HISS gives Zr2NbCo2 (space group Immm) a calculated band gap of 0.00 eV. rev-vdW-DF2 gives WMnSe4 (space group C2/m) a calculated band gap of 0.00 eV.